DFT results

With HSE06, we obtain for Re₅Ga (space group #65) (remark: doubtful: it includes the strain energy of another functional's geometry) a formation enthalpy of 0.2 eV atom⁻¹.
With HISS, we obtain for Fe2Al3Si (space group Fd-3m) a near-Fermi-level density of states (DOS, window half-width ≈ 0.4 eV) of 0.263 states/eV per atom.
Calculations on TaV₂MoO₆ (space group #146) (+1.6% (0001) biaxial strain, out-of-plane dimension fixed) with r2SCAN yield a near-Fermi-level density of states (DOS, window half-width ≈ 0.2 eV) of 0.278 states/eV per atom, a spin polarisation of the electronic states near the Fermi level of -64.03 %, a maximum site-projected spin moment of 1.877 μ_B, an E_strain of 6.694 meV per atom and a mean in-plane stress (negative in compression) of 6.976 GPa.
With HSE06+D3(BJ), we obtain for MgLa₂Te₄ (space group #166) a computed minimum direct band gap of 2.451 eV.